| Formula | Space group | Case | Theory | Remark | Result |
|---|---|---|---|---|---|
| Si(100)-(2×1) surface with every surface dimer terminated by one H per atom | - | etch step (*O)2(*SiH)SiH + HCl(g) → (*O)2SiHCl + *SiH2 (HCl breaking the Si-Si dimer bond; O inserted in two of its back bonds), 1.18 nm² surface cell | HSE06-D3(BJ)//r2SCAN+rVV10 | not checked against measurements | adsorption energy E_ads prior to reaction, with negative values for exothermic adsorption -0.16 eV; reaction energy relative to the separated reactants -1.44 eV |
| solution-phase equilibrium [Ce(C3H2O4)(H2O)8]⁺ ⇄ [Ce(C3H2O4)(OH)(H2O)6] + H⁺ + H2O (solvent: water) | - | ligand, in any protonation state: malonate | LC-ωPBE-D3(BJ)/SMD//B3LYP-D4 with no outer waters and a literature proton hydration energy | the same calculation in ωB97M-V/SMD missed its lab check; the method's mean absolute error on like measurements is 4.1 log units | pK_a at 25 °C 11.6 |
| amorphous Si:H at 10 at.% H concentration (cell composition H12Si108) | - | one CH4 molecule, at the bottleneck of one cell, 9-membered Si ring, centered 1.64 Å from the nearest atom of the unperturbed glass, shortest contact H–H 1.96 Å | r2SCAN+rVV10 | not checked against measurements; a learned potential made the glass; bonds of the glass change; a lower path may be missing | permeation barrier (highest point on the lowest-barrier path through the glass, relative to the free gas) 5.93 eV; energy barrier for diffusion along the easiest path through the glass (highest point minus lowest-energy site) 5.88 eV; zero-point energy correction to the permeation barrier 0.09 eV |
| o-HfO2 | No. 29 | point defect Va_O, at the O site with 4 Hf neighbors (average distance 2.18 Å), spin moment 1 μB in the +1 charge state and 0 μB in the 0 charge state, with the +1 charge state in a metastable structure | HSE06 | - | donor level (+/0) above Ev 3.85 eV; donor ionization energy (+/0) 2.24 eV |
| Ru (0001), bare | - | (diisopropylamino)silane adsorbed on a full inhibitor layer of aniline (bound by aniline → C6H6N* + ½ H2; 1.9 per nm²), less one molecule per cell,, 1.57 nm² supercell | optB88-vdW//r2SCAN+rVV10 | not checked against measurements | energy of molecular adsorption, with negative values meaning bound -3.11 eV |
| MoOCl4 | P-1 | - | optB88-vdW//rev-vdW-DF2 | not checked against measurements; has imaginary modes | ΔHf (from solid Mo and O₂ gas and Cl₂ gas) -1.31 eV per atom |
| WBr4 adspecies on the Si termination of tetragonal WSi2(112) | - | - | optB88-vdW//rev-vdW-DF2 | the same calculation in rev-vdW-DF2 missed its lab check on binding energies; the surface itself rearranges | Gibbs adsorption energy within the harmonic approximation at 200 °C and 10 Pa -1.75 eV; Gibbs adsorption energy within the harmonic approximation at 300 °C and 10 Pa -1.46 eV; Gibbs adsorption energy within the harmonic approximation at 400 °C and 10 Pa -1.18 eV |
| O_i in amorphous InGaZnO4 with a low mass density of 4.75 g/cm³ | - | at a site where it rests at charge 0 as a peroxide ion, with O bonded to Ga at 1.84 Å, and O bonded to Zn at 1.90 Å, In at 2.18 Å, Fermi level at the conduction band minimum, against ½O2 | HSE06 (relaxed in HSE06) | a learned potential made the glass; not checked against measurements, and a related check on crystals missed; one site in one model | defect formation energy, q = 0 0.71 eV; defect formation energy, q = -1 0.14 eV; defect formation energy, q = -2 -1.21 eV |
| NiAl | No. 221 | uniaxial tension along [100] superimposed on a constant hydrostatic pressure of 8 GPa, other stress components relaxed, stress and strain relative to the hydrostatic state | r²SCAN | - | tensile Cauchy stress σ at a strain of 1% 1.32 GPa; tensile Cauchy stress σ at a strain of 2.5% 2.91 GPa; tensile Cauchy stress σ at a strain of 5% 4.97 GPa; tensile Cauchy stress σ at a strain of 7.5% 6.71 GPa; tensile Cauchy stress σ at a strain of 10% 8.09 GPa; tensile Cauchy stress σ at a strain of 12.5% 9.20 GPa |
| fragmentation of the cyclic adsorbate C(CH3)(SiCl2)CHCHCHCH into methyl-Cp and SiCl2 adspecies on the silicon-terminated (011) facet of PtSi in the b < a < c setting | - | - | r2SCAN+rVV10//rev-vdW-DF2 | not checked against measurements | reaction energy at infinite separation of the adsorbed species 0.50 eV |
| aqueous Si(OSiH3)3–F + H2O reaction (Si–F cleavage assisted by H3PO4, cluster model of fluorinated SiO2) | - | 3 additional explicit water molecules, 1 M etchant, associative mechanism | B3LYP-D4/C-PCM | this method missed its lab check | ΔG(lower → upper point) at T = 25 °C using the barrier-determining pair from ωB97M-V 71.1 kJ/mol |
| gas-phase dissociative ionization e⁻ + ZrF4(py) → ZrF3(py)⁺ + F + 2 e⁻ | - | py: pyridine | r2SCAN-D4//ωB97X-D3(BJ) | not checked against measurements | minimum energy thermochemically required for the reaction at 0 K 12.11 eV |
| D022 Al3V | No. 139 | r2SCAN lattice parameters and atomic positions | HSE06 | its Fermi surface is small, so slight doping could change this greatly | ballistic-limit conductance per cross-sectional area, current crossing the (001) plane 0.0575 ×10¹⁵ S/m²; ballistic-limit conductance per cross-sectional area, current crossing the (100) plane 0.0407 ×10¹⁵ S/m²; ballistic-limit conductance per cross-sectional area, current crossing the (110) plane 0.0388 ×10¹⁵ S/m²; ballistic-limit conductance per cross-sectional area, current crossing the (101) plane 0.0457 ×10¹⁵ S/m²; ballistic-limit conductance per cross-sectional area, current crossing the (111) plane 0.0427 ×10¹⁵ S/m² |
| Ge-doped zinc-blende GaN (12.5% of cation sites) with 4.17% compensating cation vacancies | - | zero pressure, one Ga40Ge6N48 SQS | LDA | not checked against measurements | unit-cell edge length a 4.449 angstrom |
| B-doped wurtzite AlN with B on 16.7% of cation sites | - | uniform switching path through layered-hexagonal, (0001) film, ε_biax = -2%, one quasirandom Al40B8N48 cell | r²SCAN | not checked against measurements | energy barrier for polarization reversal 431.1 meV per formula unit; ΔE between final and initial polarization states, E_final − E_initial, with dopants kept on their original sites 1.7 meV per formula unit |
| reaction Ir(EtCp)(cod)* → Ir(cyclo[CH2CH2CHCHCH2CHCHCH])(EtCp)* + H* on Al/Ir-terminated IrAl(110) precovered with 4.5 Al per nm² | - | 1.79 nm² cell, cod: 1,5-cyclooctadiene | r2SCAN+rVV10//rev-vdW-DF2 | the same calculation in rev-vdW-DF2 missed its lab check on clean surfaces' barriers; it binds differently on the clean surface | difference in gas-referenced transition-state energy between the covered and clean surfaces (covered − clean) -1.51 eV |